DFT results

| Formula | Space group | Case | Theory | Defect formation energy [eV] |
|---|---|---|---|---|
| cadmium selenide (CdSe) | #160 | neutral Va_{Cd} (site 3 of 3), 24-site supercell, μ_Se at the Se-rich limit | DFT-r2SCAN | 2.34 |
| LaScCu4 | P6/mmm | neutral Sc-on-La antisite, 24-atom cell, from the pure elements | PET-OMat-S (machine-learned potential) | 0.63 |